First-principles data

crystal	case	method	remark	(0/-1) thermodynamic transition level below the conduction band edge [eV]	(0/-1) thermodynamic transition level above the valence band edge [eV]
one N atom replacing one O atom in amorphous In-Zn oxide (In:Zn atomic ratio 1:1)	at an O site originally bonded to In at 2.08 Å, In at 2.12 Å, In at 2.15 Å	HSE06 (relaxed in HSE06)	a learned potential made the glass; not checked against measurements, and a related check on crystals missed; one site in one model; may include the glass's own relaxation	0.36	1.65